Calculated properties

At the HSE06+BSE level, o-HfO2 (space group Pca2_1) (under 10 GPa pressure) shows a n at 589 nm including e–h interaction of 2.255. Experimentally, HfO2 (phase not stated) at ambient pressure has a refractive index of 1.95 (infrared).

At the TPSS level, tetragonal In2BiP (space group P-4m2) shows a V/N of 32.4 Å³/atom.

According to HSE06 hybrid DFT, orthorhombic RuPtO4 (space group Cmmm) (under 4 GPa pressure) (remark: without LO-TO splitting) has a highest Γ-point phonon frequency of 796 cm^-1.

According to HSE06+D3(BJ), AlInGa2O6 (space group Cm) has a Voigt–Reuss–Hill shear modulus of 55.46 GPa, a Young's modulus (Voigt–Reuss–Hill average) of 136.1 GPa, a largest normal-mode wavenumber at the simulation cell's Brillouin-zone center of 776.3 cm^-1, a ΔE_mix vs. Cmc21 InGaO3 and Cmc21 AlGaO3 of 31.19 meV per atom and a Poisson's ratio (Voigt–Reuss–Hill average) of 0.227.

According to rev-vdW-DF2, orthorhombic Ta2WTiC4 (space group Cmmm) has a DOS near EF (about ±0.2 eV) of 0.323 states/eV per atom.

According to DFT (PBEsol), hexagonal WN (space group P-6m2) has an a of 2.845 angstrom, a cell length c of 2.882 angstrom, a calculated density of 16.27 g/cc, a mean nearest-neighbour distance of 2.185 angstrom and a d_min(W–any atom) of 2.185 angstrom. Experiment gives WN (P-6m2) a = 2.893, c = 2.826 Å (simple hexagonal, 298 K) and a density of 15940 kg/m³, or 15.94 g/cm³ (hexagonal).

According to DFT (PBEsol), monoclinic CaMg2Sb2 (space group C2/m) has a bulk modulus B of 43 GPa.

At the r2SCAN meta-GGA level, trigonal TlInMo2O8 (space group P-3m1) shows a V/N of 18.4 Å³/atom.

At the PET-OMAD-S (machine-learned potential) level, Ti3C2Ga (space group P63/mmc) shows a single-crystal elastic constant C44 of 117.8 GPa, a Poisson's ratio (Voigt–Reuss–Hill average) of 0.207, a polycrystalline P-wave velocity of 7.594 km/s, a transverse sound velocity vt of the polycrystalline aggregate of 4.617 km/s and a θD from elastic constants of 659.4 K.

According to rVV10, CdI2-type GeI2 (space group P-3m1) (+0.75% biaxial strain in the (0001) plane) has a lowest optical phonon frequency at Γ (imaginary shown as negative) of 58.58 cm^-1.

According to DFT (PBEsol), sulvanite Cu3NbTe4 (space group P-43m) has a theoretical energy gap of 0.88 eV.

According to PET-OMAD-S (machine-learned potential), cubic Ba2ScTiO6 (space group Fm-3m) has a V/N of 13.4 Å³/atom.

According to DFT (PBEsol), rhombohedral CdSiF6 (space group R-3) (+2% isotropic strain within the (10-10) plane) has a theoretical energy gap of 4.96 eV.

At the HISS+SOC level, trigonal InAl3SbAs3 (space group P3m1) (in the GaAl3SbAs3 lattice) shows a theoretical energy gap of 1.35 eV.

At the DFT (PBEsol) level, NbRuNiCu (space group Pmmm) shows an E_form of -0.17 eV per atom.

At the DFT (PBEsol) level, hexagonal MoNi3 (space group P6_3/mmc) shows a DOS near EF (about ±0.2 eV) of 1.036 states/eV per atom, a Voigt–Reuss–Hill shear modulus of 102.6 GPa, a Young's modulus (Voigt–Reuss–Hill average) of 271.4 GPa, a single-crystal elastic constant C11 of 414.7 GPa, a single-crystal elastic constant C12 of 209.5 GPa and a single-crystal elastic constant C13 of 148.4 GPa.